DFT results

compound & functional & remark & dissociation energy at 0 K [eV] \\
\hline
bond cleavage in gaseous BiOCl⁻ yielding BiCl⁻ and a neutral O atom & ωB97M-V//ωB97X-D3(BJ) & not checked against measurements & 3.67 \\
the gas-phase dissociation SnMe⁻ → Sn + CH3⁻ & ωB97M-V//ωB97X-D3(BJ) & not checked against measurements; an atom's spin-orbit lowering may be too small & 3.03 \\